Computed values

crystal & space group & system & theory & remark & result \\
\hline
Ti2Fe2Rh2GaAl & P-4m2 & +2.25% shear strain between [100] and [001] & HSE06 & - & calculated VBM–CBM gap 1.01 eV \\
CdZn2SeTe2 & P3m1 & +0.75% uniaxial strain along [11-20] & r2SCAN & - & cell volume per atom 28.8 Å³ per atom \\
manganese tribromide & R-3 & spins ferromagnetic & optPBE-vdW & - & net magnetic moment μ 1.00 μB per atom \\
Co2AgNi2Al5 & Amm2 & - & PET-OMat-S (machine-learned potential) & without LO-TO splitting & ω_max(Γ) 378 cm⁻¹ \\
LuAl2 & P6/mmm & - & HSE06 & - & cell volume per atom 19.8 Å³ per atom \\
Ta4Au & Fmmm & - & OFR2 & - & density of electronic states g(E) within roughly 0.2 eV on either side of the Fermi level 0.965 states/eV per atom \\
Hf5Pd & Cmmm & - & WC & - & calculated VBM–CBM gap 0.00 eV \\
minium (red lead) & - & +1% biaxial strain in the (100) plane & r2SCAN & doubtful & harmonic mean of the directional hole effective masses 1.145 m_0 \\
K3Na2Br5 & I4/mmm & - & r2SCAN & - & formation energy -1.97 eV atom⁻¹ \\
AlAg & Pmma & - & r2SCAN & - & density of electronic states g(E) within roughly 0.2 eV on either side of the Fermi level 0.163 states/eV per atom \\
ReTiSe4 & Cmmm & - & PET-MAD-S 1.6 (machine-learned potential) & - & cell volume per atom 21.7 Å³ per atom \\
BaAu4Bi4 & I4/m & - & PET-OMat-S (machine-learned potential) & - & formation energy -0.24 eV atom⁻¹ \\
MgZn5Se6 & P3m1 & on the lattice of MgZn5S6 & PBEsol & - & electron band mass 0.13 m_0 \\
BaCo4O7 & P63/m & - & PBEsol & not the ground state; doubtful & minimum optical phonon frequency ω_min at the Γ point (imaginary modes negative) 56.31 cm⁻¹ \\
Bi3Sb2Se & Immm & - & PBEsol & - & formation energy -0.05 eV atom⁻¹ \\
27H-SiC & P3m1 & +1% biaxial strain in the (0001) plane & r2SCAN & - & strain energy per atom 3.930 meV atom⁻¹; mean biaxial stress (tension positive) 5.981 GPa \\